When monoclinic CdHgTe$_2$ (Cm) (Cm ordering, 56% unlike pairs) is calculated with Stillinger-Weber (force field), the E − E(Cm order, 39% unlike pairs) is -0.004 meV per atom.
We ran GFN1-xTB (tight binding) on Ga2AlP3 (Imm2) and found that its E − E(Cm order, 39% unlike pairs) is -9.315 meV per atom.
We ran MACE-MPA-0 (machine-learned potential) on monoclinic MgZn$_2$O$_3$ (Cm) (Cm ordering, 44% unlike pairs) and found that its E − E(Cm order, 39% unlike pairs) is -1.862 meV per atom.
When monoclinic InGaSb$_2$ (Cm) (Cm ordering, 56% unlike pairs) is calculated with r²SCANh (remark: doubtful: it includes the strain energy of another functional's geometry), the E − E(Cm order, 39% unlike pairs) is -2.814 meV per atom.